compound; space group; case; method; remark; mean electron effective mass [m_e]; expt.
triclinic C3H6N8; P-1; +1% (001) biaxial strain; r2SCAN+D4; doubtful; 4.25; -
tetragonal WNbNaO6; P-421m; -1% (001) biaxial strain; DFT (r2SCAN); doubtful; 0.92; -
thiourea (CH4N2S); Pnma; +2.4% strain along [001], no Poisson relaxation; DFT (r2SCAN); -; 1.39; -
tetragonal ZrGeO4; P4/nbm; +2% (001) biaxial strain, out-of-plane dimension fixed; r2SCAN+D3(BJ); doubtful; 1.79; -
Ba4AgAuO6; Cmcm; at 20 GPa; DFT (PBEsol); doubtful: the result may have an error that comes from the set-up or the analysis; 0.61; -
monoclinic Mo2ZnMgO8; P2; [010]–[001] shear strain: +2.25%; mBJ; doubtful: the differences between the cells may be largely numerical noise or rounding; 1.92; -
trigonal In3Se2S; P3m1; -; rev-vdW-DF2; doubtful: the gap is so narrow that the bands may be inverted; 0.07; -
trigonal RhBaO6I; P312; -; TASK; -; 1.38; -
triclinic GaHg2NaS4; P1; -; DFT (r2SCAN); -; 0.14; -
BaLaS2F; P4/nmm; -; DFT (PBEsol); -; 0.42; -
tetragonal K2GeBr6; I4/m; -; DFT (r2SCAN); -; 0.49; -
rhombohedral PdSrSb2O6; R3; -; WC; -; 1.07; -
triclinic SnTl2Se3; P-1; -; optB88-vdW; -; 0.28; -
rhombohedral AgSr2O2Br; R-3m; -; SOGGA; -; 0.54; -
monoclinic SnSr2F8; C2/m; -; hybrid DFT (HSE06); -; 0.73; -
rhombohedral CO2; R-3c; at 0.5 GPa; r2SCAN+D3(BJ); -; 0.70; -
tetragonal Ba2Cs2PAs; P4mm; -; AM05; -; 0.29; -
triclinic C10H15N3O8; P1; -; vdW-DF2; doubtful; 5.12; -
ScPS4; P-1; -1.5% biaxial strain in the (001) plane; rMS-RPBEl; -; 1.03; -
monoclinic Bi4La2O9; C2; -; DFT (PBEsol); -; 1.53; -
ZnO; P63mc; -; DFT (r2SCAN); -; 0.18; ZnO (phase not stated): electron mass 0.24 m_e (single crystal, bare mass, magnetic field perpendicular to c, cyclotron resonance)
C4H12F4O2S2Ge2; P-1; at 4.5 GPa; r2SCAN+rVV10; -; 0.98; -
triclinic C14H8Hg2I4S6; P-1; +2.25% (001) biaxial strain; rVV10; -; 2.01; -
triclinic C4Cl4S3; P-1; at 1.5 GPa; rVV10; -; 1.58; -